Simulation summary

- ordered PbS0.25Te0.75 [#12], uniaxially strained by +1.5% along [010]: DFT (PBEsol) (remark: doubtful) mean electronic dielectric constant ε∞ 26.99, isotropically averaged refractive index n(λ → ∞) 5.195
- GaS [#58]: HSE06 hybrid DFT calculated lowest direct bandgap 3.203 eV [experiment: GaS (P63/mmc): smallest direct gap 2.83 eV (single crystal, 298 K, peak position, possibly excitonic, reflection peak)]
- MoVS2Se2 [#156], at 3 GPa: r2SCAN+D3(BJ) net magnetization 0.2 μB/atom
- LaMoN3 [#63]: DFT (PBEsol) V/N 15 Å³ per atom
- Zr3PdZn2 [#99]: r2SCAN+D3(BJ)-ATM+SOC V/N 18 Å³ per atom
- AuAlTe2 [#122]: rev-vdW-DF2 V/N 31 Å³ per atom
- BaSr2O3 [#71]: DFT (PBEsol) E_f -2.6 eV/atom
- RbK2ReO4 [#82], under biaxial strain of -0.8% in the (001) plane: LC-ωPBE calculated energy band gap 9.2 eV
- L12 Pt3Ni [#221], shear strain of +2.25% between the [110] and [001] directions: HSE06 hybrid DFT (remark: without LO-TO splitting) highest-frequency Γ mode without LO–TO splitting 217 cm^-1
- YZr2 [#166]: optPBE-vdW E_f 0.1 eV/atom
- MgSeO4 [#82], under biaxial strain of -0.75% in the (001) plane: MS0 strain energy Es 0.257 meV/atom, half-trace of the in-plane stress tensor (compression negative) -0.116 GPa
- ScNbV4 [F-43m]: MS2 (remark: doubtful: it includes the strain energy of another functional's geometry) E_f 0.1 eV/atom